First-principles data

r²SCAN gives CuPd₃Ta₆ (No. 38) a mean Cu–neighbor distance (14 nearest neighbors) of 2.926 Å. r²SCAN predicts that AuCuMn₂Zr₁₂ (No. 65) has a mean Cu–neighbor distance (14 nearest neighbors) of 3.109 Å.